Computed values

Within DD-r2SCAN, a nearest-neighbor As_Si–N_C pair in 4H-SiC (minimum-energy configuration at every charge state) (remark: not checked against measurements) is found to have a charge-state transition level (0/+1) referenced to the VBM of 1.97 eV, a dε(+1/0)/dP, referenced to the VBM of 15 meV/GPa and a pressure coefficient of the depth of the (+1/0) charge transition level below the conduction band edge of -12 meV/GPa. Ta on Al's site in Ga3AlP4 [P-43m] (an ordered alloy) was studied in DFT-HSE06 (remark: spin-orbit coupling matters here, and is left out; less sure for a partly filled d or f shell), where its charge-state transition level (+1/+2) referenced to the VBM equals 0.41 eV, its charge-state transition level (+1/+2) under the CBM equals 1.88 eV, its charge-state transition level (0/+1) referenced to the VBM equals 0.96 eV and its charge-state transition level (0/+1) under the CBM equals 1.33 eV.